| crystal | space group | functional | shear modulus [GPa] | Young's modulus [GPa] |
|---|---|---|---|---|
| Ti3Cu4 | I4/mmm | r2SCAN | 68 | 177 |